DFT results

crystal & space group & system & theory & remark & result \\
\hline
ordered In0.6Ga0.4As0.2Sb0.8 & R3m, No. 160 & - & PET-MAD-S 1.6 (machine-learned potential) & without LO-TO splitting & maximum zone-center phonon frequency (no LO-TO splitting) 243 1/cm \\
PtAlGe & F-43m, No. 216 & at the lattice parameters of PtAlSn & GGA-PBEsol & without LO-TO splitting & maximum zone-center phonon frequency (no LO-TO splitting) 197 1/cm \\
RbLi2Bi & R-3m & - & PBEsol+D3(BJ) & without LO-TO splitting & maximum zone-center phonon frequency (no LO-TO splitting) 378 1/cm \\
ZrMg2Ga & I4/mmm & - & r²SCAN & - & calculated E_g 0.0 eV \\
In5Al2As4P3 & R3m & +4.5% shear strain between [1-100] and [0001] & r²SCAN & - & wavenumber of the lowest-lying optical phonon at the Brillouin zone centre (negative if imaginary) 28.25 1/cm \\
iron monotelluride (FeTe) & P6_3/mmc, No. 194 & - & r²SCAN & - & net spin moment 1.4 Bohr magnetons per atom \\
KInCl4 & I-4 & - & QSGW & - & calculated direct band gap 7.460 eV \\
CsMgSb & P4/nmm, No. 129 & - & LDA & - & average volume per atom 34 Å^3/atom \\
Mg4IrRhGe2 & P-6m2, No. 187 & - & MACE-MPA-0 (machine-learned potential) & - & enthalpy of formation -0.5 eV atom⁻¹ \\
TiNiCuAl & F-43m, No. 216 & external pressure of 4 GPa & SCAN & - & average volume per atom 12 Å^3/atom \\
RuPt5 & Cmmm, No. 65 & - & HSE & - & density of states N(E) averaged over approximately E_F ± 0.2 eV 1.079 states/eV per atom; Voigt–Reuss–Hill shear modulus 84.81 GPa; polycrystalline Young's modulus (Hill) 231.6 GPa; Voigt-Reuss-Hill Poisson ratio ν_VRH 0.365; longitudinal sound speed in the polycrystalline material 4.458 km s⁻¹; polycrystalline shear wave velocity 2.054 km s⁻¹ \\
yavapaiite-type BaGeP2O8 & C2/m & - & LDA & - & calculated E_g 4.2 eV \\
BeCdSnSiP4 & I-4, No. 82 & - & r2SCAN+D3(BJ) & - & static dielectric constant κ 12 \\
Si3GeSn2 & P3m1, No. 156 & -2.25% (0001) biaxial strain & GFN1-xTB (tight binding) & - & E_strained − E_unstrained 9.839 meV per atom; average of the two in-plane principal stresses (tension taken as positive) -2.564 GPa \\
MgScIrNi & F-43m, No. 216 & at the lattice parameters of MgScIrRh & r²SCAN & - & net spin moment 0.0 Bohr magnetons per atom \\
TlAlPAs & R3m, No. 160 & at the lattice parameters of InAlPAs & SevenNet-l3i5 (machine-learned potential) & - & wavenumber of the lowest-lying optical phonon at the Brillouin zone centre (negative if imaginary) 37.44 1/cm \\
Sc3Rh2 & P-3m1, No. 164 & at the lattice parameters of Sc3Pt2 & GGA-PBEsol & - & ρ × λ parallel to the c axis 10.16 10⁻¹⁶ Ω m² \\
SrAuBi & P6_3/mmc, No. 194 & - & MACE-MPA-0+D3(BJ) (machine-learned potential) & - & enthalpy of formation -0.7 eV atom⁻¹ \\
CdGa & P-6m2, No. 187 & - & r²SCAN & - & mass per unit volume 7.287 g/cm3; average nearest-neighbor distance ⟨d_NN⟩ 2.914 Å; lattice constant a 2.914 Å; unit-cell parameter c 5.644 Å; mean Cd-site bond distance (CN = 12) 3.100 Å \\
CaCdCu4O6 & Pmm2, No. 25 & - & BEEF-vdW & - & average volume per atom 13 Å^3/atom \\
Cu2HfSe3 & P2_1/m, No. 11 & - & r²SCAN & - & direction-averaged hole mass m_h (harmonic mean) 0.414 mₑ \\
LiYCu4 & F-43m, No. 216 & - & r²SCAN & - & average volume per atom 15 Å^3/atom \\
RbNiAsF6 & P3, No. 143 & at the lattice parameters of RbNiSbF6 & r2SCAN+rVV10 & doubtful: it relaxed to a cell whose proportions differ from the given one's by over 8% & maximum site-projected spin moment 1.724 Bohr magnetons \\
ordered Ba0.5Sr0.5SeO4 & R-3, No. 148 & - & HSE & - & enthalpy of formation -1.7 eV atom⁻¹ \\
Sc6YN7 & I4/mmm, No. 139 & - & GGA-PBEsol & - & K_0 203 GPa \\
NbCdGa2 & P4/mmm, No. 123 & at the lattice parameters of HfCdGa2 & GGA-PBEsol & - & wavenumber of the lowest-lying optical phonon at the Brillouin zone centre (negative if imaginary) 104.8 1/cm \\
La3CuGeSe7 & P6_3, No. 173 & - & vdW-DF3-opt1 & - & enthalpy of formation -1.4 eV atom⁻¹ \\
cristobalite-like boron phosphate & - & - & PET-OMAD-S (machine-learned potential) & - & C44 63.84 GPa; Voigt-Reuss-Hill Poisson ratio ν_VRH 0.105; longitudinal sound speed in the polycrystalline material 7.016 km s⁻¹; polycrystalline shear wave velocity 4.662 km s⁻¹; Debye temperature from elastic wave velocities 688.6 K \\
Sn2Ge2S3Se & Cm & - & GGA-PBEsol & without LO-TO splitting & maximum zone-center phonon frequency (no LO-TO splitting) 229 1/cm \\
Sr3Sc4O9 & R-3m & - & SevenNet-0 (machine-learned potential) & - & enthalpy of formation -3.3 eV atom⁻¹ \\
RbKCl2F2 & Cmcm & - & r2SCAN+rVV10 & - & ΔE_mix vs. I4/mmm RbClF and I4/mmm KClF 6.854 meV per atom \\
Al5P2AsBi2 & C2, No. 5 & - & GGA-PBEsol & doubtful & mean electronic dielectric constant ε_∞ 12.09; directionally averaged long-wavelength refractive index 3.477 \\